* Na2CuZnAl3Si2 (Imm2): r2SCAN K0 53 GPa
* V7Te10 (C2/m): r2SCAN+rVV10 (remark: the magnetic order is undecided) largest atomic magnetic moment 2.29 μB, μ_0M_s 0.42 T, magnitude of the spin polarization at the Fermi level 95 %, energy of the lowest non-ferromagnetic order relative to the ferromagnetic state 1 meV per magnetic atom